Simulation summary

| crystal | case | method | remark | d(Ga-H), q = +2 [Å] | harmonic Ga–H stretching wavenumber in charge state +2 [cm-1] | anharmonic ν̃(Ga–H) stretch, charge state +2 [cm-1] | harmonic Ga-D stretch wavenumber at charge state +2 [cm-1] | anharmonic Ga-D stretching frequency, charge state +2 [cm-1] |
|---|---|---|---|---|---|---|---|---|
| missing oxygen atom with 2 added hydrogen atoms near the GaN(0001)/Al2O3 interface | depth 0.8 Å in a-Al2O3 from interface 1 with the Ga face (0001) of GaN | r²SCAN | one site in one model; this method missed its lab check | 1.653 | 1575 | 1541 | 1122 | 1104 |